First-principles data

monoclinic ordered PbS0.25Se0.5Te0.25 (C2/m) by PET-MAD-S 1.6 (machine-learned potential) => lowest optical phonon at the zone centre (negative if imaginary) 23.55 cm⁻¹
hexagonal La-Rh-In compound La3Rh2In3(10-10) slab (P-62m), 19.8 Å film by PBEsol => calculated band gap 0.00 eV
orthorhombic Mo-Ru-Rh-Co compound Mo4Ru5Rh3Co4 (Fmm2) by PBEsol => bulk modulus 307 GPa
hexagonal Mg-Cu-Zn compound MgCu6Zn6(10-11) slab (P6/mmm), 7.6 Å film by r2SCAN => work function 4.45 eV